Calculated properties

Calculations on dicarbonyl(methylcyclopentadienyl)(nitrosyl)molybdenum adsorbed on a full inhibitor layer of aniline (bound by aniline + OH* → C6H6N* + H2O; 4.5 per nm²), less one molecule per cell, on amorphous Al₂O₃ surface bearing 7.2 OH groups per nm² (A = 1.11 nm², P = 10 Pa) with transition-state theory on rev-vdW-DF2//r²SCAN+rVV10 (remark: not checked against measurements; one patch of a glass that a learned potential made; the slab has a lower form; with estimated vibrations) yield a log₁₀ of the equilibrium fractional surface coverage of the undissociated molecule at 250 °C, reactions excluded of -9.6.

With transition-state theory on HSE06-D3(BJ)//r²SCAN+rVV10, we obtain for MoO2Cl2 adsorbed on a full inhibitor layer of 1,2-ethanedithiol (bound by ethanedithiol + NH2* → C2H5S2* + NH3; 3.4 per nm²) on a-Si₃N₄ surface bearing 4.3 NH₂ groups and 4.3 NH groups per nm² (A = 1.16 nm², P = 10 Pa) (remark: not checked against measurements; one patch of a glass that a learned potential made; the reference layer relaxed to a lower form; the slab has a lower form; with estimated vibrations) a log₁₀ of the equilibrium fractional surface coverage of the undissociated molecule at 400 °C, reactions excluded of -8.5.

Calculations on tetrakis(dimethylamido)hafnium adsorbed on a full inhibitor layer of p-toluidine (bound by toluidine → C7H8N* + ½ H2; 2.0 per nm²), less one molecule per cell, on clean W(110) (A = 1.48 nm², P = 10 Pa) with transition-state theory on optB88-vdW//r²SCAN+rVV10 (remark: not checked against measurements; with estimated vibrations) yield a log₁₀ of the equilibrium fractional surface coverage of the undissociated molecule at 250 °C, reactions excluded of -10.5.

Calculations on bis(ethylcyclopentadienyl)ruthenium adsorbed on a full inhibitor layer of (diethylamino)trimethylsilane (bound by SiMe3(NEt2) + H* → SiC3H9* + C4H11N; 2.8 per nm²) on amorphous SiO₂ surface bearing 4.1 OH groups per nm² (A = 1.45 nm², P = 10 Pa) with transition-state theory on r²SCAN+rVV10 (remark: not checked against measurements; one patch of a glass that a learned potential made; the slab has a lower form; with estimated vibrations) yield a log₁₀ of the equilibrium fractional surface coverage of the undissociated molecule at 250 °C, reactions excluded of -9.3.

Calculations on H2O adsorbed on a full inhibitor layer of acetylacetone (enol) (bound by Hacac + OH* → C5H7O2* + H2O; 3.3 per nm²) on amorphous HfO₂ surface bearing 6.7 OH groups per nm² (A = 1.19 nm², P = 10 Pa) with transition-state theory on rev-vdW-DF2//r²SCAN+rVV10 (remark: r2SCAN+rVV10 missed its lab check on layers' densities and losses; one patch of a glass that a learned potential made) yield a log₁₀ of the equilibrium fractional surface coverage of the undissociated molecule at 250 °C, reactions excluded of -4.7.

With transition-state theory on optB88-vdW//r²SCAN+rVV10, we obtain for FC6H4NH2 adsorbed on bare Cu(111) (0.88 nm² cell, gas at 10 Pa) (remark: not checked against measurements) a log₁₀ of the equilibrium fractional surface coverage of the undissociated molecule at 250 °C, reactions excluded of -4.6.

With transition-state theory on optB88-vdW//r²SCAN+rVV10, we obtain for HfCl4 adsorbed on Ru(0001) surface covered by a quarter monolayer of oxygen on hcp sites in a (2×2) pattern (A = 1.01 nm², P = 10 Pa) (remark: not checked against measurements) a log₁₀ of the equilibrium fractional surface coverage of the undissociated molecule at 250 °C, reactions excluded of 0.0.

Calculations on butanethiol adsorbed on clean (100) surface of TiN (A = 1.16 nm², P = 10 Pa) with transition-state theory on r²SCAN+rVV10 (remark: not checked against measurements) yield a log₁₀ of the equilibrium fractional surface coverage of the undissociated molecule at 250 °C, reactions excluded of -3.9.